Computed values

We ran r2SCAN on Zr substituting for Gd in LiGdSe2 (R-3m) (1 in 7) and found that its net spin moment of the cell is 42.99 μB and its largest spin moment on one atom is 6.800 μB. We ran HSE03 on P substituting for Se (site 5 of 6) in Mg3Cd2ZnSe6 (Cm) (16.7% P) (remark: doubtful) and found that its net spin moment of the cell is 0.000 μB and its largest spin moment on one atom is 0.000 μB. We ran PW91 on a silver atom occupying a cadmium lattice site (site 2 of 6) in Cd2SSe (No. 156) (5.56% Ag-doped) (remark: doubtful: the moment doesn't fit the electron count, so bands are partly filled on this k-mesh) and found that its net spin moment of the cell is 0.556 μB and its largest spin moment on one atom is 0.109 μB. We ran PBE+U on a neutral sulfur vacancy (6-fold site) in silver chromium disulfide (No. 160) (biaxial ε_∥ = -2% on (0001), 28 atoms/cell) and found that its net spin moment of the cell is 21 μB and its largest spin moment on one atom is 3.329 μB. We ran r²SCAN0 on a potassium atom occupying a barium lattice site in ZrHfBa2O6 (No. 123) (25% K-doped) (remark: doubtful) and found that its net spin moment of the cell is 0.249 μB and its largest spin moment on one atom is 0.024 μB. We ran HSE06 on the neutral vacancy in elemental silicon-I (54 atoms per supercell) and found that its net spin moment of the cell is 2 μB and its largest spin moment on one atom is 0.159 μB. We ran PBE on an iridium atom occupying a ruthenium lattice site in RuLiF6 (No. 148) (1-in-4 replacement) and found that its net spin moment of the cell is 11 μB and its largest spin moment on one atom is 2.084 μB. When a neutral As vacancy in In3AsSb2 (I-4m2) (30-atom cell) is calculated with PBEsol (remark: doubtful), the net spin moment of the cell is 0.347 μB and the largest spin moment on one atom is 0.018 μB. We ran LDA on a neutral aluminum-on-silicon antisite defect (site 1 of 2) in kyanite (Al2SiO5) (32 atoms per supercell) (remark: doubtful: the moment doesn't fit the electron count, so bands are partly filled on this k-mesh) and found that its net spin moment of the cell is 0.898 μB and its largest spin moment on one atom is 0.207 μB. When a lead atom occupying a bismuth lattice site (site 1 of 3) in a sheet of Bi3SbTe6 (1-in-6 replacement) is calculated with PBEsol+D3(BJ) (remark: doubtful: the moment doesn't fit the electron count, so bands are partly filled on this k-mesh), the net spin moment of the cell is 0.772 μB and the largest spin moment on one atom is 0.072 μB. When a bismuth atom occupying a sulfur lattice site in orthorhombic iron disulphide (1-in-16 doping, with +2% equibiaxial strain parallel to (001)) is calculated with TPSS (remark: doubtful: the moment doesn't fit the electron count, so bands are partly filled on this k-mesh), the net spin moment of the cell is 0.848 μB and the largest spin moment on one atom is 0.238 μB. We ran r²SCAN+D4 on a neutral aluminum vacancy in rhombohedral perovskite AlBiO3 (40 atoms per supercell) and found that its net spin moment of the cell is 1 μB and its largest spin moment on one atom is 0.065 μB.